{"compound": "NdCuPb intermetallic", "space_group": "P63/mmc", "method": "SevenNet-0 (machine-learned potential)", "remark": "not the ground state", "volume per atom [Å^3/atom]": 24.7}
{"compound": "Cu5Zn4Ga intermetallic", "space_group": "P4/mmm", "method": "PET-OMAD-S (machine-learned potential)", "volume per atom [Å^3/atom]": 12.4}
{"compound": "V4W intermetallic", "space_group": "R-3m", "system": "external pressure of 1.5 GPa", "method": "GGA-PBEsol", "volume per atom [Å^3/atom]": 13.4}
{"compound": "InAl5PAs5", "space_group": "Pmm2", "method": "HSE", "volume per atom [Å^3/atom]": 23.3}
{"compound": "ordered CsCd0.5Zn0.5F3", "space_group": "Fm-3m", "method": "PET-MAD-S 1.6 (machine-learned potential)", "volume per atom [Å^3/atom]": 16.3}
{"compound": "magnesium lanthanum nickel antimonide MgLaNi2Sb2", "space_group": "P-3m1", "method": "GGA-PBEsol", "volume per atom [Å^3/atom]": 19.7}
{"compound": "CaMn2O5", "space_group": "Pmmn", "system": "+1% uniaxial strain along [001]", "method": "SevenNet-0 (machine-learned potential)", "volume per atom [Å^3/atom]": 10.9}
{"compound": "indium gallium aluminum antimonide InGa3Al3Sb7", "space_group": "R3m", "method": "GGA-PBEsol", "volume per atom [Å^3/atom]": 29.7}
{"compound": "Ba6CdAu intermetallic", "space_group": "I4/mmm", "method": "HSE", "volume per atom [Å^3/atom]": 50.9}
{"compound": "Mg2Cd3S5", "space_group": "I-4m2", "method": "GGA-PBEsol", "volume per atom [Å^3/atom]": 23.8}
{"compound": "PbCuAsS4", "space_group": "I-4", "system": "I-4 order with 100% unlike pairs", "method": "SevenNet-0 (machine-learned potential)", "volume per atom [Å^3/atom]": 25.9}
{"compound": "Ti3AuIn2 intermetallic", "space_group": "P4/mmm", "system": "+3% isotropic strain within the (001) plane", "method": "rMS-RPBEl", "volume per atom [Å^3/atom]": 18.8}